Computed values

YCdAsSe (C2/m), (011) surface
functional: r²SCAN+rVV10
surface energy per unit area: 0.73 J m⁻²

Th₂C (R3̄m)
functional: r²SCAN+rVV10
maximum local magnetic moment: 0.04 Bohr magnetons
magnetic polarization J: 0.03 T
absolute DOS spin polarization at EF: 6 %

rhombohedral lanthanum aluminum oxide, (112̄0) surface
functional: HSE06, as a correction to r²SCAN
remark: about 1.3 eV less on a face of like energy
EA (HSE06): 2.03 eV
HSE06 ionization potential: 7.51 eV

CaPoO₃ (R3c)
functional: r²SCAN
B0: 51 GPa

Sb₂TeSe₃ (P1)
functional: r²SCAN+rVV10
E_form: -0.18 eV/atom

MgCs₂GeTe₂Se₂ (Cc), (001) surface
functional: r²SCAN+rVV10
electron affinity χ from a semilocal functional: 3.07 eV
VBM depth below vacuum (semi-local functional): 4.63 eV

Ga₂CuSr₂As₃ (P6̄m2)
functional: HSE06
computed smallest direct gap: 0.28 eV

MoTe (P63/m), (13-40) surface
functional: r²SCAN
surface energy per unit area: 0.01 J m⁻²